Simulation summary

Within RPBE//rev-vdW-DF2, CH₃C(O)CHC(CH₂)O(ads) on B-precovered Rh(111) with an B areal density of 23.5 × 10^14 cm⁻² (in-plane cell area 1.57 nm²) (remark: the same calculation in rev-vdW-DF2 missed its lab check on clean surfaces; the surface itself rearranges; the layer has a lower arrangement that the search missed; the search may have missed a lower arrangement of the layer) is found to have a formation energy taking CH₄(g), H₂O(g) and H₂(g) as reference states of 4.64 eV.

SiF₂I on CsCl-type RuSi(110) terminated by both Ru and Si was studied in optB88-vdW//rev-vdW-DF2 (remark: the same calculation in rev-vdW-DF2 missed its lab check), where its energy of formation from HF(g), SiH₄(g), HI(g) and H₂(g) equals -5.00 eV.

Within DD-PBE0, an O vacancy in amorphous In-Ga-Zn oxide (In:Ga:Zn = 2:1:2) (mean over sites, Fermi level at the conduction band minimum, against ½O2) (remark: a learned potential made the glass; not checked against measurements) is found to have a formation energy in charge state +2 of 3.59 eV.

an O₂_i molecule in a-In-Ga-Zn-O at an In:Ga:Zn atomic ratio of 5:1:3 (average over void-adjacent sites, E_F = E_C, referenced to gas-phase O₂) was studied in hybrid DFT (HSE06) (remark: a learned potential made the glass; not checked against measurements, and a related check on crystals missed; without dispersion), where its formation energy in charge state 0 equals 1.14 eV, its formation energy in charge state -1 equals 0.63 eV and its formation energy in charge state -2 equals 0.59 eV.

Within RPBE//rev-vdW-DF2, Co/Si-terminated CoSi(100) with adsorbed CH₃N(CH₂)CH₂CHN(CH₂)CH₃ (remark: the same calculation in rev-vdW-DF2 missed its lab check) is found to have a formation energy taking CH₄(g), NH₃(g) and H₂(g) as reference states of 8.53 eV.

Within r2SCAN+rVV10//rev-vdW-DF2, CH₃CH₂O on the (110) surface of tungsten (remark: the same calculation in rev-vdW-DF2 missed its lab check) is found to have a formation energy taking CH₄(g), H₂O(g) and H₂(g) as reference states of -0.12 eV.

Within r2SCAN+rVV10//rev-vdW-DF2, SiHOC(CH₃)(CHC(CH₃)(O)) adsorbed on the Ir (211) facet (remark: the same calculation in rev-vdW-DF2 missed its lab check) is found to have an energy of formation from CH₄(g), H₂O(g), SiH₄(g) and H₂(g) of 0.98 eV.

a N₂_i molecule in a-In-Ga-Zn-O at an In:Ga:Zn atomic ratio of 2:2:1 (at a void-edge site hosting molecular N₂ at q = 0, one N coordinated to In at 2.61 Å, the other not metal-coordinated, E_F = E_C, N₂ gas reference) was studied in HSE06 (relaxed in HSE06) (remark: a learned potential made the glass; not checked against measurements; without dispersion; one site in one model), where its formation energy in charge state 0 equals 1.84 eV.

Within HSE06 (relaxed in HSE06), N on O's site in amorphous In2O3 (at an O site originally bonded to In at 2.10 Å, In at 2.18 Å, In at 2.21 Å, In at 2.22 Å, Fermi level at the conduction band minimum, against ½N2 and ½O2) (remark: a learned potential made the glass; not checked against measurements, and a related check on crystals missed; one site in one model) is found to have a formation energy in charge state +1 of 4.54 eV, a formation energy in charge state 0 of 4.69 eV and a formation energy in charge state -1 of 4.28 eV.

Within r2SCAN+rVV10//rev-vdW-DF2, Ru(Me-amd)(CO) adsorbed on Al-terminated RuAl(100) (Me-amd: N,N'-dimethylacetamidinate) (remark: the same calculation in rev-vdW-DF2 missed its lab check) is found to have a formation energy with Ru(s), CH₄(g), NH₃(g), H₂O(g) and H₂(g) as reference species of 4.95 eV.

CH₃C(CH₃)CHC(CH₃)CH₃ on the (101̄5) surface of ruthenium was studied in RPBE//rev-vdW-DF2 (remark: the same calculation in rev-vdW-DF2 missed its lab check), where its formation energy referenced to gas-phase CH₄ and H₂ equals 5.69 eV.

O interstitial in amorphous In-Ga-Zn-O (In:Ga:Zn = 3:1:2) (at a site where it rests at charge 0 as a peroxide ion, with O bonded to Ga at 1.95 Å, Zn at 2.38 Å, and O bonded to Zn at 1.98 Å, In at 2.40 Å, In at 2.50 Å, Fermi level at the conduction band minimum, against ½O2) was studied in HISS (remark: a learned potential made the glass; not checked against measurements, and a related check on crystals missed; one site in one model; includes a lasting rearrangement of the glass), where its formation energy in charge state -2 equals -1.61 eV.